Relaxed structures from a DFT study of one CO2 molecule in amorphous GeSe2

They can include metastable forms, forms that only their symmetry keeps from distorting, and reference structures, such as a clean host or a free molecule. Many lattices were held, and may come from another functional. Learned potentials proposed many of the starting structures, and made any amorphous part.

A cell of the film with one added CO2 (1 C, 34 Ge, 2 O and 68 Se atoms), relaxed in r2SCAN+rVV10:
105
Lattice="14.4029 -0.4137 -0.1666 -0.4284 14.7986 0.2895 -0.1702 0.2859 14.8278" pbc="T T T"
Se 12.745 0.148 -0.129
Ge 5.551 6.916 0.291
Se 8.923 5.507 0.527
Se 5.369 4.53 0.553
Se 9.092 12.768 0.784
Se 9.66 1.958 1.032
Se 0.683 12.71 0.992
Se 5.749 11.407 1.15
Se 12.777 5.109 1.442
Ge 6.926 13.439 1.373
O 9.246 9.135 1.558
Ge 3.437 8.213 2.017
Se 13.421 8.995 2.196
Se 5.711 7.778 2.529
C 9.38 9.815 2.504
Se 0.716 1.461 2.623
Se 1.89 6.542 2.658
Ge 5.099 4.351 2.913
Ge 12.564 6.91 2.963
Se 2.586 10.145 3.027
Se 11.642 -0.252 3.122
Se 7.478 -0.084 3.085
Ge 4.48 11.553 3.148
Se 4.58 2.012 3.211
Se 3.432 13.655 3.255
O 9.506 10.501 3.44
Se 7.187 4.744 3.981
Se 10.446 7.106 4.076
Ge 2.336 2.069 4.173
Ge 3.312 5.481 4.183
Ge 13.842 -0.116 4.314
Se -0.222 12.73 4.362
Se 13.876 6.487 4.917
Se 5.995 11.038 4.905
Ge 10.43 0.028 5.089
Ge 1.906 13.332 5.106
Ge 6.728 13.263 5.242
Se 9.367 2.209 5.289
Se 11.426 3.452 5.267
Ge 6.389 1.785 5.394
Se 1.893 4.051 5.375
Se 4.379 6.858 5.777
Ge 11.942 7.452 5.91
Se 2.32 0.6 6.023
Se 12.05 9.826 6.04
Ge 6.142 5.237 6.077
Se 8.893 12.851 6.094
Se 1.55 9.995 6.65
Se 5.307 14.436 6.723
Se 12.177 0.358 6.837
Se 2.807 11.95 6.858
Se 5.388 3.233 7.087
Se 7.935 6.352 7.163
Ge 11.78 4.155 7.537
Ge 13.891 10.196 7.532
Se 13.985 3.412 7.987
Se 11.507 6.481 8.015
Se 1.7 6.788 8.226
Se 5.107 9.013 8.185
Se -0.17 12.914 8.257
Se 10.487 11.479 8.741
Ge 12.072 13.183 8.667
Ge 10.811 1.001 8.803
Ge 6.756 7.42 8.916
Se 8.643 0.103 8.952
Se 10.277 3.271 9.14
Se 6.688 11.516 9.077
Ge 3.646 7.58 9.39
Se 13.336 9.153 9.591
Ge 8.654 12.64 9.796
Se 2.417 0.273 10.039
Se 5.26 5.951 10.041
Ge 0.584 7.894 10.033
Se 8.584 8.323 10.14
Se 12.374 -0.119 10.222
Se 2.47 4.077 10.266
Ge 0.123 4.389 10.415
Se 6.013 0.096 10.915
Ge 7.339 10.192 10.966
Se 2.526 8.736 11.117
Se 13.704 5.963 11.191
Ge 1.884 2.112 11.471
Se 14.065 2.32 11.895
Se 8.651 11.859 12.042
Ge 3.417 14.583 12.164
Se 9.549 0.584 12.345
Se 5.628 9.42 12.407
Se -0.375 13.535 12.382
Se 7.185 3.474 12.556
Ge 7.231 1.085 12.686
Se 10.997 4.349 12.933
Se 3.358 12.326 12.926
Se 3.146 1.481 13.38
Se 7.026 7.732 13.48
Se 11.382 8.062 13.484
Se 0.465 9.87 13.587
Ge 1.108 12.186 13.66
Ge 8.989 3.766 14.085
Se 11.39 11.369 14.414
Ge 12.987 13.107 14.361
Se 3.344 8.271 14.485
Ge 10.2 0.354 14.607
Ge 11.04 6.028 14.611
Se 6.125 0.707 14.742
Ge 12.838 9.511 14.696

A cell of the film with one added CO2 (1 C, 34 Ge, 2 O and 68 Se atoms), relaxed in r2SCAN+rVV10:
105
Lattice="14.4029 -0.4137 -0.1666 -0.4284 14.7986 0.2895 -0.1702 0.2859 14.8278" pbc="T T T"
Se 12.73 0.068 -0.125
Ge 5.545 6.952 0.277
O 1.864 3.513 0.399
Se 5.322 4.563 0.488
Se 8.912 5.422 0.483
Se 9.081 12.674 0.843
Se 0.699 12.632 0.946
Se 9.656 1.885 1.015
Se 5.658 11.397 1.13
Ge 6.908 13.384 1.375
Se 12.721 5.022 1.493
Ge 3.441 8.229 2.026
Se 13.577 8.886 2.131
Se 5.708 7.753 2.534
Se 0.627 1.399 2.642
Se 1.871 6.558 2.611
Ge 5.052 4.331 2.848
Ge 12.556 6.897 2.937
Se 7.448 -0.097 3.065
Se 4.525 1.997 3.145
Se 2.588 10.111 3.118
Ge 4.465 11.543 3.167
Se 3.422 13.646 3.262
Se 11.207 14.507 3.408
Se 7.147 4.71 3.915
Se 10.442 7.254 4.005
Ge 2.289 2.046 4.13
Ge 3.278 5.465 4.127
Ge 13.823 -0.209 4.326
Se -0.197 12.658 4.357
Se 13.833 6.432 4.899
Se 6.005 11.04 4.901
Ge 10.431 0.018 5.082
Ge 1.91 13.319 5.114
Se 11.399 3.479 5.246
Ge 6.714 13.27 5.237
Ge 6.359 1.786 5.349
Se 9.37 2.198 5.278
Se 1.847 4.041 5.313
Se 4.341 6.843 5.723
Ge 11.931 7.468 5.874
Se 2.296 0.603 6.003
Ge 6.112 5.23 6.01
Se 12.122 9.834 6.021
Se 8.88 12.847 6.084
Se 5.302 14.448 6.72
Se 12.191 0.357 6.809
Se 1.632 9.991 6.755
Se 2.841 11.987 6.886
Se 5.359 3.235 7.037
Se 7.908 6.363 7.072
Ge 11.775 4.159 7.526
Ge 13.931 10.196 7.553
Se 13.968 3.375 7.997
Se 11.492 6.492 7.978
Se 1.661 6.776 8.187
Se 5.069 9.001 8.168
Se -0.144 12.923 8.257
Se 10.515 11.489 8.713
Ge 12.095 13.197 8.656
Ge 10.812 1.003 8.777
Ge 6.736 7.401 8.847
Se 8.648 0.09 8.959
Se 6.706 11.492 9.032
Se 10.255 3.271 9.112
Ge 3.621 7.537 9.357
Se 13.359 9.171 9.611
Ge 8.666 12.62 9.769
Se 2.398 0.307 10.026
Se 5.253 5.904 9.953
Ge 0.549 7.85 10.019
Se 8.573 8.276 10.078
Se 12.387 -0.097 10.203
Se 2.44 4.109 10.349
Ge 0.082 4.367 10.429
Se 6.004 0.044 10.886
Ge 7.349 10.154 10.91
Se 13.562 5.944 11.091
Se 2.508 8.591 11.151
Ge 1.875 2.106 11.507
Se 14.05 2.308 11.934
Se 8.664 11.804 12.006
Ge 3.402 14.553 12.133
Se 5.63 9.394 12.349
Se 9.557 0.474 12.352
Se -0.412 13.486 12.354
Se 7.214 3.388 12.512
Ge 7.243 1.002 12.661
Se 3.329 12.275 12.831
Se 11.03 4.262 12.933
Se 3.144 1.416 13.392
Se 7.017 7.717 13.443
Se 11.327 8.008 13.533
Se 0.441 9.812 13.505
Ge 1.089 12.126 13.596
O 1.172 5.72 13.998
Ge 9.002 3.679 14.052
Ge 12.981 13.037 14.348
Se 11.389 11.294 14.428
Se 3.37 8.375 14.494
Ge 10.183 0.252 14.624
C 1.434 4.764 14.616
Ge 11.042 5.938 14.614
Se 6.13 0.649 14.714
Ge 12.854 9.444 14.671

A cell of the film with one added CO2 (1 C, 34 Ge, 2 O and 68 Se atoms), relaxed in r2SCAN+rVV10:
105
Lattice="14.4029 -0.4137 -0.1666 -0.4284 14.7986 0.2895 -0.1702 0.2859 14.8278" pbc="T T T"
Se 12.747 0.114 -0.049
Ge 11.296 5.564 -0.016
Ge 5.537 6.893 0.194
Se 5.356 4.508 0.459
Se 8.955 5.381 0.56
Se 9.107 12.676 0.858
Se 9.638 1.874 1.039
Se 5.739 11.381 1.147
Se 0.708 12.531 1.145
Ge 6.935 13.398 1.36
Se 12.807 4.925 1.673
Ge 3.444 8.195 1.933
Se 13.701 8.86 2.234
Se 5.715 7.74 2.43
Se 0.723 1.459 2.564
Se 1.887 6.536 2.579
Ge 5.098 4.342 2.824
Se 7.425 -0.069 3.035
Ge 12.643 6.871 3.016
Se 2.633 10.095 3.039
Se 11.651 -0.212 3.124
Se 4.574 2.007 3.143
Ge 4.498 11.538 3.151
Se 3.443 13.641 3.25
Se 7.187 4.724 3.898
Se 10.491 7.219 4.009
Ge 2.338 2.08 4.112
Ge 3.319 5.483 4.093
Ge 13.859 -0.06 4.292
Se -0.228 12.765 4.378
Se 6.003 11.055 4.915
Se 13.88 6.47 5.017
Ge 10.431 0.071 5.081
Ge 1.916 13.358 5.1
Se 11.416 3.477 5.244
Ge 6.692 13.299 5.205
Se 9.356 2.236 5.275
Se 1.884 4.072 5.292
Ge 6.372 1.801 5.351
Se 4.392 6.875 5.67
Ge 11.922 7.482 5.91
Se 2.325 0.638 5.988
Ge 6.136 5.241 5.985
Se 12.073 9.86 5.964
Se 8.868 12.886 6.007
Se 1.581 10.019 6.544
Se 5.295 14.463 6.706
Se 12.182 0.372 6.833
Se 2.822 11.975 6.843
Se 5.347 3.259 7.011
Se 7.949 6.316 7.066
Ge 13.934 10.214 7.422
Ge 11.774 4.162 7.515
Se 13.995 3.443 7.941
Se 11.394 6.47 7.981
Se 1.799 6.72 8.141
Se 5.143 8.991 8.078
Se -0.166 12.898 8.29
Se 10.392 11.513 8.533
Ge 12.051 13.159 8.62
Ge 10.84 0.995 8.812
Ge 6.789 7.407 8.819
Se 8.646 0.152 8.9
Se 6.657 11.519 9.014
Se 10.32 3.266 9.159
Ge 3.707 7.569 9.311
Se 13.373 8.975 9.349
Ge 8.615 12.673 9.696
Ge 0.675 7.827 9.928
Se 5.315 5.951 9.988
Se 8.607 8.323 10.018
Se 2.437 0.204 10.083
Se 2.512 4.043 10.185
Ge 0.167 4.362 10.376
Se 11.94 14.615 10.498
Se 6.057 0.056 10.876
Ge 7.373 10.186 10.878
Se 2.572 8.764 11.003
Se 13.79 5.957 11.147
C 11.548 10.527 11.328
O 12.184 11.502 11.257
O 10.94 9.532 11.399
Ge 1.963 2.11 11.452
Se 14.133 2.293 11.865
Se 8.633 11.911 11.953
Ge 3.487 14.566 12.186
Se 5.679 9.413 12.345
Se 9.615 0.477 12.374
Se 7.296 3.41 12.494
Ge 7.301 1.022 12.644
Se -0.193 13.809 12.629
Se 3.407 12.323 12.988
Se 11.13 4.249 13.052
Se 3.29 1.548 13.34
Se 7.043 7.704 13.411
Se 0.404 9.931 13.461
Ge 1.158 12.212 13.743
Se 11.412 7.931 13.777
Ge 9.052 3.679 14.075
Se 3.336 8.277 14.395
Ge 13.048 13.076 14.516
Se 11.456 11.313 14.57
Ge 10.209 0.256 14.659
Se 6.162 0.654 14.682
Ge 12.934 9.456 14.797

A cell of the film with one added CO2 (1 C, 34 Ge, 2 O and 68 Se atoms), relaxed in r2SCAN+rVV10:
105
Lattice="14.4029 -0.4137 -0.1666 -0.4284 14.7986 0.2895 -0.1702 0.2859 14.8278" pbc="T T T"
Ge 10.321 0.068 -0.107
Se 12.68 0.245 0.028
Ge 5.488 6.813 0.228
Se 5.348 4.43 0.512
Se 8.925 5.524 0.494
Se 9.099 12.75 0.907
Se 9.597 2.005 1.067
Se 5.799 11.336 1.208
Se 12.765 5.122 1.415
Se 0.595 12.609 1.354
Ge 6.907 13.402 1.405
Ge 3.369 8.146 1.92
Se 13.39 9.009 2.249
Se 5.633 7.702 2.452
Se 0.645 1.512 2.596
Se 1.797 6.526 2.634
Ge 5.025 4.297 2.871
Ge 12.488 6.917 2.933
Se 2.557 10.107 2.913
Se 7.359 -0.11 3.108
Ge 4.449 11.504 3.146
Se 11.541 -0.18 3.174
Se 4.507 1.965 3.204
Se 3.383 13.605 3.254
Se 10.314 7.053 3.941
Se 7.108 4.677 3.951
Ge 3.245 5.457 4.129
Ge 2.269 2.054 4.16
Ge 13.759 0.02 4.329
Se -0.396 12.835 4.344
Se 13.737 6.476 4.931
Se 5.894 10.999 4.958
Ge 10.311 0.017 5.136
Ge 1.787 13.312 5.056
Se 9.219 2.172 5.321
Se 11.327 3.344 5.251
Ge 6.624 13.23 5.262
Ge 6.287 1.738 5.423
Se 1.843 4.04 5.36
Se 4.338 6.843 5.701
Ge 11.729 7.37 5.841
Se 11.772 9.753 5.938
Se 2.26 0.561 6.002
Ge 6.056 5.188 6.04
Se 8.799 12.808 6.076
Se 1.276 9.93 6.25
Se 2.612 11.788 6.72
Se 5.217 14.392 6.757
Se 12.059 0.31 6.893
Se 5.26 3.208 7.068
Se 7.895 6.217 7.12
Ge 13.712 10.105 7.284
Ge 11.684 4.054 7.504
Se 13.936 3.419 7.883
Se 11.216 6.346 7.913
Se 1.82 6.676 8.102
Se 5.152 8.919 8.125
Se -0.34 12.817 8.066
Ge 11.938 13.064 8.616
Se 10.335 11.384 8.674
Ge 10.802 0.897 8.917
Ge 6.779 7.329 8.887
Se 8.617 0.046 9.013
Se 6.599 11.482 9.121
Se 10.301 3.176 9.222
Se 13.218 8.755 9.162
Ge 3.687 7.509 9.341
Ge 0.64 7.779 9.849
Ge 8.586 12.57 9.827
Se 2.402 0.125 10.146
Se 2.467 3.993 10.088
Se 5.283 5.897 10.062
Se 8.583 8.282 10.102
Ge 0.124 4.322 10.315
Se 11.927 14.472 10.543
O 0.736 11.529 10.842
Se 6.03 0.036 10.951
Se 2.502 8.743 10.967
Ge 7.293 10.114 10.958
C -0.416 11.568 11.041
Se 13.781 5.917 11.105
O 12.834 11.203 11.072
Ge 1.941 2.1 11.418
Se 14.098 2.264 11.813
Se 8.639 11.744 12.056
Ge 3.46 14.591 12.266
Se 9.568 0.515 12.429
Se 5.573 9.341 12.377
Se 7.215 3.437 12.533
Ge 7.254 1.048 12.704
Se 11.013 4.367 12.92
Se -0.154 13.971 12.85
Se 3.414 12.421 13.23
Se 3.292 1.657 13.321
Se 6.993 7.679 13.464
Se 11.425 8.117 13.486
Se 0.488 10.013 13.691
Ge 1.166 12.33 13.978
Ge 9.005 3.77 14.07
Se 3.271 8.14 14.393
Se 11.421 11.454 14.396
Ge 11.048 6.063 14.581
Ge 12.996 13.198 14.663
Se 6.134 0.68 14.756
Ge 12.841 9.58 14.75

A cell of the film with one added CO2 (1 C, 34 Ge, 2 O and 68 Se atoms), relaxed in r2SCAN+rVV10:
105
Lattice="14.4688 0.1733 -0.3084 0.1747 14.6776 0.3222 -0.3135 0.3205 15.156" pbc="T T T"
Ge 10.18 3.681 0.056
Ge 1.492 3.256 0.351
Se 0.747 5.526 0.503
Se 4.138 7.559 0.552
Se 11.578 9.054 0.595
Ge 2.457 9.217 0.607
Se 6.34 12.498 0.558
Se 12.198 4.716 0.826
Ge 14.367 0.918 0.875
Ge 4.785 14.386 0.944
Ge 6.829 2.898 1.222
Se 8.206 9.952 1.554
Se 0.285 13.031 1.599
Se 10.326 13.089 1.57
Se 12.241 1.477 1.837
Se 6.078 5.079 1.936
Se 9.102 2.805 1.968
Se 5.642 1.156 2.253
Se 1.542 1.992 2.369
Ge 10.155 8.73 2.482
Se 1.39 9.511 2.706
Ge 5.632 11.977 2.741
Se 9.394 6.541 2.822
Ge 11.55 5.546 2.944
Se 3.711 13.302 2.881
Se 5.275 9.627 3.057
Ge 9.117 11.706 3.06
Se 13.294 7.125 3.209
Ge 11.613 14.219 3.224
Ge 3.211 9.641 4.206
Ge 6.144 4.601 4.268
Se 7.348 12.591 4.325
Se 10.426 10.157 4.351
Se 9.925 0.265 4.581
Se 13.165 13.044 4.574
Se 11.496 3.958 4.719
Se 7.32 2.603 4.811
Se 3.965 4.002 5.076
Se 2.602 11.568 5.45
Se 7.047 6.419 5.638
Ge 13.278 7.576 5.553
Se 3.433 7.752 5.597
Se 14.294 9.716 5.553
Ge 5.292 2.285 6.027
Se 4.668 14.745 6.216
Ge 11.702 13.86 6.289
Se 11.084 7.619 6.445
Ge 10.591 5.32 6.464
Ge 1.546 8.281 6.945
Se 10.613 11.896 7.147
Se 8.295 5.207 7.161
Se 0.336 6.26 7.307
Se 12.576 0.671 7.411
Ge 3.136 11.35 7.75
Se 2.124 2.298 7.936
Se 5.518 11.541 7.883
Ge 10.469 1.882 7.982
Se 5.99 2.753 8.235
Se 11.805 4.153 8.227
Se 1.746 13.205 8.317
Ge 3.431 14.876 8.253
Se 2.258 9.446 8.895
Se 3.776 5.82 8.974
Se 12.831 9.318 9.024
Ge 3.892 3.444 9.069
Ge 9.832 12.371 9.335
Se 8.133 14.029 9.636
Ge 6.034 12.848 9.805
Se 8.899 10.267 9.885
Se 9.842 6.966 10.223
Se 10.912 1.307 10.356
Se 4.513 14.564 10.356
O 14.23 2.956 10.451
Ge 11.165 5.022 10.488
Se 11.747 12.969 10.615
Ge 11.947 7.938 10.741
C 0.232 1.713 10.831
Ge 12.879 10.907 10.774
O 0.698 0.644 10.901
Se 7.784 3.642 10.882
Se 13.178 5.988 11.273
Se 3.7 3.157 11.416
Ge 3.752 5.533 11.353
Ge 10.012 3.094 11.53
Se 0.608 11.515 11.517
Se 5.798 11.661 11.848
Ge 8.006 10.886 12
Se 2.068 6.916 12.254
Se 11.888 9.556 12.469
Se 5.596 6.392 12.625
Ge 7.163 4.646 12.937
Se 7.992 8.915 13.319
Se 9.36 12.264 13.446
Se 10.454 2.268 13.701
Ge 0.558 11.315 13.862
Se 3.15 0.67 13.996
Se 14.15 2.378 13.953
Se 8.91 5.812 14.044
Se 6.451 2.715 14.069
Se 13.339 12.974 14.448
Ge 2.491 6.266 14.543
Se 0.179 9.028 14.514
Se 3.312 4.025 14.583
Ge 9.341 10.28 14.695
Se 2.735 11.604 14.72

A cell of the film with one added CO2 (1 C, 34 Ge, 2 O and 68 Se atoms), relaxed in r2SCAN+rVV10:
105
Lattice="14.4688 0.1733 -0.3084 0.1747 14.6776 0.3222 -0.3135 0.3205 15.156" pbc="T T T"
Ge 10.185 3.695 0.047
Ge 1.53 3.184 0.369
Se 0.79 5.453 0.574
Se 4.146 7.52 0.609
Se 11.562 9.017 0.595
Ge 2.461 9.174 0.638
Se 6.355 12.443 0.562
Se 12.201 4.738 0.803
Ge 14.388 0.869 0.879
Ge 4.809 14.34 0.933
Ge 6.855 2.837 1.196
Se 8.209 9.93 1.577
Se 0.309 12.986 1.642
Se 10.321 13.093 1.576
Se 12.251 1.46 1.79
Se 6.116 5.034 1.862
Se 9.126 2.788 1.956
Se 5.67 1.105 2.241
Se 1.574 1.917 2.385
Ge 10.162 8.717 2.501
Se 1.405 9.5 2.741
Ge 5.647 11.949 2.753
Ge 11.573 5.552 2.931
Se 9.408 6.528 2.854
Se 3.726 13.272 2.877
Se 5.294 9.603 3.099
Ge 9.126 11.697 3.065
Se 13.306 7.145 3.204
Ge 11.612 14.231 3.222
Ge 6.141 4.568 4.194
Ge 3.228 9.644 4.24
Se 7.359 12.583 4.333
Se 10.445 10.161 4.356
Se 9.933 0.286 4.583
Se 13.174 13.066 4.568
Se 11.547 3.968 4.705
Se 7.29 2.569 4.781
Se 3.94 3.997 4.96
Ge 13.281 7.598 5.549
Se 2.618 11.585 5.47
Se 7.012 6.386 5.567
Se 14.293 9.741 5.56
Se 3.449 7.774 5.656
Ge 5.243 2.304 5.979
Se 4.6 14.771 6.192
Ge 11.716 13.883 6.285
Ge 10.588 5.339 6.415
Se 11.087 7.638 6.434
Ge 1.539 8.311 6.965
Se 8.289 5.193 7.081
Se 10.656 11.909 7.156
Se 0.329 6.289 7.32
Se 12.589 0.685 7.414
Ge 3.127 11.385 7.778
Ge 3.215 0.251 7.916
Se 2.075 2.343 7.939
Se 5.511 11.598 7.927
Ge 10.477 1.879 7.994
Se 5.951 2.842 8.168
Se 11.762 4.182 8.209
O 6.656 8.193 8.207
Se 1.727 13.234 8.342
Se 2.249 9.478 8.917
Se 3.727 5.861 9.018
Se 12.802 9.361 9.029
Ge 3.856 3.481 9.057
C 6.148 8.449 9.227
Ge 9.828 12.438 9.312
Se 8.143 14.123 9.508
Ge 6.049 12.958 9.809
Se 8.887 10.35 9.914
Se 9.798 7.025 10.179
O 5.653 8.699 10.258
Se 4.517 14.668 10.326
Se 11.018 1.379 10.358
Ge 11.088 5.064 10.456
Se 11.714 13.012 10.646
Ge 11.913 7.967 10.728
Ge 12.837 10.941 10.795
Se 7.753 3.578 10.866
Se 13.111 5.995 11.27
Se 3.7 3.153 11.401
Ge 3.74 5.526 11.394
Ge 10 3.114 11.515
Se 0.576 11.512 11.563
Se 5.859 11.901 11.919
Ge 8.012 10.973 12.036
Se 2.057 6.89 12.322
Se 11.872 9.555 12.482
Se 5.589 6.328 12.688
Ge 7.15 4.576 12.933
Se 7.936 8.965 13.3
Se 9.417 12.267 13.507
Se 10.494 2.305 13.681
Ge 0.54 11.262 13.906
Se 3.182 0.628 13.982
Se 8.878 5.796 14.018
Se 6.49 2.624 14.054
Se -0.257 2.131 14.256
Se 13.317 12.894 14.53
Se 3.343 3.972 14.59
Ge 2.516 6.213 14.595
Se 0.177 8.973 14.555
Ge 9.326 10.257 14.707
Se 2.728 11.555 14.733

A cell of the film with one added CO2 (1 C, 34 Ge, 2 O and 68 Se atoms), relaxed in r2SCAN+rVV10:
105
Lattice="14.4688 0.1733 -0.3084 0.1747 14.6776 0.3222 -0.3135 0.3205 15.156" pbc="T T T"
Ge 10.185 3.695 0.038
Ge 1.517 3.199 0.338
Se 0.764 5.468 0.505
Se 4.144 7.52 0.581
Se 11.598 9.079 0.619
Ge 2.466 9.181 0.635
Se 6.356 12.449 0.561
Se 12.206 4.727 0.802
Ge 14.387 0.881 0.872
Ge 4.808 14.344 0.919
Ge 6.849 2.856 1.167
Se 8.221 9.953 1.584
Se 0.286 12.993 1.631
Se 10.326 13.1 1.581
Se 12.262 1.472 1.816
Se 9.115 2.794 1.94
Se 6.098 5.04 1.857
Se 5.673 1.119 2.215
Se 1.579 1.939 2.359
Ge 10.177 8.746 2.507
Se 1.408 9.487 2.74
Se 9.422 6.551 2.82
Ge 5.643 11.961 2.751
Ge 11.575 5.553 2.926
Se 3.723 13.287 2.869
Se 5.292 9.611 3.082
Ge 9.125 11.717 3.08
Se 13.323 7.127 3.205
Ge 11.622 14.231 3.226
Ge 6.125 4.551 4.181
Ge 3.231 9.643 4.234
Se 7.348 12.597 4.338
Se 10.436 10.173 4.376
Se 9.927 0.282 4.574
Se 13.164 13.053 4.585
Se 11.504 3.968 4.701
Se 7.299 2.573 4.778
Se 3.941 3.98 4.982
Se 7.023 6.398 5.484
Se 2.623 11.582 5.465
Ge 13.296 7.582 5.552
Se 14.31 9.725 5.565
Se 3.475 7.779 5.657
Ge 5.262 2.292 5.991
Se 4.639 14.753 6.207
Ge 11.695 13.876 6.292
Ge 10.569 5.347 6.414
Se 11.097 7.64 6.426
Ge 1.559 8.297 6.969
Se 8.259 5.251 7.074
O 7.633 8.97 7.204
Se 10.586 11.928 7.165
Se 0.351 6.272 7.316
Se 12.564 0.69 7.41
Ge 3.133 11.37 7.773
Ge 3.246 0.221 7.93
Se 2.087 2.3 7.947
Se 5.515 11.625 7.888
Ge 10.445 1.876 7.987
C 7 8.566 8.102
Se 5.957 2.811 8.185
Se 11.741 4.175 8.202
Se 1.741 13.222 8.339
Se 2.268 9.464 8.922
Ge 3.855 3.465 9.048
Se 3.73 5.838 8.963
O 6.376 8.154 9
Se 12.825 9.345 9.027
Ge 9.854 12.43 9.362
Se 8.146 14.079 9.664
Ge 6.044 12.9 9.831
Se 8.959 10.328 9.965
Se 9.812 7.015 10.208
Se 10.985 1.36 10.35
Se 4.522 14.62 10.354
Ge 11.107 5.053 10.462
Se 11.779 13.004 10.639
Ge 11.934 7.957 10.73
Se 7.772 3.621 10.844
Ge 12.878 10.922 10.793
Ge 3.758 5.545 11.342
Se 13.135 5.983 11.261
Se 3.71 3.173 11.397
Ge 10.001 3.108 11.514
Se 0.619 11.489 11.554
Se 5.806 11.707 11.868
Ge 8.014 10.937 12.052
Se 2.072 6.908 12.273
Se 11.9 9.551 12.483
Se 5.609 6.393 12.608
Ge 7.162 4.636 12.901
Se 7.994 8.95 13.344
Se 9.373 12.298 13.501
Se 10.477 2.293 13.679
Ge 0.557 11.274 13.899
Se 3.192 0.627 13.96
Se 6.475 2.683 14.015
Se 8.904 5.812 14.012
Se -0.266 2.127 14.241
Se 13.332 12.922 14.491
Se 3.332 3.99 14.566
Ge 2.506 6.23 14.551
Se 0.184 8.989 14.55
Ge 9.355 10.299 14.728
Se 2.737 11.567 14.744

A cell of the film with one added CO2 (1 C, 34 Ge, 2 O and 68 Se atoms), relaxed in r2SCAN+rVV10:
105
Lattice="14.4688 0.1733 -0.3084 0.1747 14.6776 0.3222 -0.3135 0.3205 15.156" pbc="T T T"
Ge 10.182 3.668 0.064
Ge 1.491 3.269 0.253
Se 0.706 5.529 0.405
Se 4.121 7.573 0.548
Se 6.331 12.507 0.548
Se 11.61 9.115 0.609
Ge 2.454 9.244 0.613
Ge 14.383 0.935 0.832
Se 12.182 4.711 0.872
Ge 4.782 14.396 0.937
Ge 6.818 2.907 1.221
Se 8.217 10.007 1.533
Se 0.245 13.042 1.58
Se 10.349 13.128 1.551
Se 12.324 1.517 1.931
Se 6.059 5.081 1.946
Se 9.09 2.792 1.961
Se 1.643 1.977 2.239
Se 5.638 1.163 2.251
Ge 10.155 8.777 2.469
Se 1.389 9.526 2.713
Ge 5.629 11.992 2.735
Se 9.363 6.601 2.775
Se 3.702 13.311 2.874
Ge 11.491 5.559 2.97
Ge 9.126 11.752 3.043
Se 5.28 9.642 3.066
Se 13.285 7.08 3.239
Ge 11.648 14.224 3.219
Ge 3.213 9.656 4.213
Ge 6.135 4.606 4.279
Se 10.411 10.191 4.346
Se 7.349 12.634 4.303
Se 9.936 0.268 4.561
Se 13.144 12.996 4.58
Se 11.265 3.969 4.728
Se 7.329 2.622 4.83
Se 3.963 4 5.11
O 0.667 0.935 5.194
C 0.398 2.074 5.234
O 0.132 3.21 5.283
Se 2.602 11.582 5.458
Se 7.021 6.462 5.597
Ge 13.273 7.569 5.572
Se 3.43 7.764 5.601
Se 14.285 9.713 5.552
Ge 5.303 2.283 6.045
Se 4.655 14.755 6.22
Ge 11.695 13.853 6.281
Se 11.071 7.645 6.45
Ge 10.502 5.364 6.501
Ge 1.541 8.291 6.948
Se 10.591 11.899 7.142
Se 8.211 5.313 7.215
Se 0.341 6.27 7.328
Se 12.557 0.666 7.412
Ge 3.145 11.353 7.756
Se 5.528 11.543 7.889
Ge 10.443 1.862 8.001
Se 2.127 2.284 8.048
Se 11.739 4.165 8.226
Se 6.007 2.723 8.254
Se 1.759 13.206 8.331
Ge 3.444 14.876 8.272
Se 2.26 9.452 8.898
Se 3.821 5.828 8.953
Se 12.839 9.311 9.017
Ge 3.927 3.452 9.096
Ge 9.834 12.361 9.337
Se 8.139 14.017 9.662
Ge 6.039 12.835 9.822
Se 8.906 10.254 9.882
Se 9.832 6.979 10.236
Se 10.966 1.325 10.365
Se 4.531 14.556 10.374
Ge 11.132 5.022 10.501
Se 11.755 12.964 10.604
Ge 11.951 7.934 10.733
Ge 12.886 10.904 10.765
Se 7.784 3.611 10.89
Ge 3.799 5.58 11.337
Se 13.163 5.967 11.277
Se 3.744 3.21 11.444
Ge 10.012 3.08 11.547
Se 0.616 11.517 11.507
Se 5.805 11.629 11.854
Ge 8.019 10.873 12
Se 2.101 6.968 12.209
Se 11.904 9.55 12.463
Se 5.647 6.437 12.603
Ge 7.177 4.66 12.932
Se 8.037 8.916 13.338
Se 9.371 12.283 13.418
Se 10.451 2.25 13.716
Se 14.148 2.362 13.888
Ge 0.558 11.326 13.853
Se 3.182 0.686 13.97
Se 8.942 5.803 14.034
Se 6.44 2.738 14.066
Se 13.328 12.983 14.418
Ge 2.472 6.31 14.503
Se 0.182 9.045 14.516
Se 3.328 4.086 14.553
Ge 9.373 10.316 14.691
Se 2.728 11.63 14.72
